cassiterite (SnO2), point defect Mg_Sn, charge +1, spin 3/2, about Cs symmetry, nucleus: Sn with 6 O at 2.02 to 2.08 Å, 3.61 Å from the atom with the most spin, mean of 2 alike by HSE06 (remark: a lower, rearranged state exists; the ground state is unsure; the isotropic part lacks core polarization) => isotropic ¹¹⁹Sn hyperfine coupling constant A_iso 7.33 MHz, anisotropic ¹¹⁹Sn hyperfine coupling constant b (A∥ = a + 2b) -0.44 MHz